We ran DFT-r2SCAN on Fe$_2$PtCo$_6$ (space group No. 12) and found that its volume is 12 Å³ per atom.